Simulation summary

When Sn substituting for Al in Al4As3P (P-43m) (1 in 16) is calculated with r²SCAN (remark: doubtful: the moment doesn't fit the electron count, so bands are partly filled on this k-mesh), the net magnetic moment of the simulation cell (spin only) is 0.777 μ_B and the highest spin magnetic moment among all atomic sites is 0.115 μ_B.
When a (11-20)-oriented surface of magnesium ruthenium nitride (MgRuN2) (#160) (film thickness 6.5 Å) is calculated with r2SCAN+rVV10, the electronic DOS in a window of about ±0.2 eV centered on the Fermi energy is 0.411 states/eV per atom.